Simulation summary

When a surface Hf atom (bonded to 4 O and 2 F, and to F of the adsorbate; 0.9 Å below the adsorbate-free surface's top heavy atom) beside reacted HF (split into F (on Hf) and H (on O)) on fluorinated monoclinic HfO2(001), with 7.6 bridging F per nm² (coverage 0.95 per nm²) is calculated with HSE06 ΔSCF on r2SCAN+rVV10 geometries (remark: its lab check passed, but had no case like this; one of several forms of this termination; the surface is metastable, as it has a lower form; other products may be lower; less sure for a transition metal in a compound), the Hf 4f7/2 relative binding energy (substrate line set to zero) is 0.53 eV.
When a Hf atom (in C7H11HfN; bonded to N and 5 C, and to 2 O of the surface) of the adsorbed product of the step O-H* + O-Hf(C5H5)(NMe2)2* → (O)2Hf(C5H5)(NMe2)* + HNMe2 (earlier: HfCp(NMe2)3 binds at O-H and loses NMe2 as HNMe2) on hydroxylated (-111) surface of monoclinic ZrO2 with 4.5 bridging OH groups per nm² (coverage 0.75 per nm²) is calculated with r2SCAN ΔSCF on r2SCAN+rVV10 geometries (remark: not checked against measurements; the product may have lower forms; less sure for a transition metal in a compound), the binding-energy shift of the Hf 4f7/2 photoemission line relative to the Hf site bonded to 3 N and 5 C in the gas-phase HfCp(NMe2)3 precursor is 0.07 eV, the initial-state part of the Hf 4f7/2 shift (relative to Hf bonded to 3 N and 5 C in gaseous HfCp(NMe2)3) is 0.84 eV and the final-state (screening) part of the Hf 4f7/2 shift (relative to Hf bonded to 3 N and 5 C in gaseous HfCp(NMe2)3) is -0.77 eV.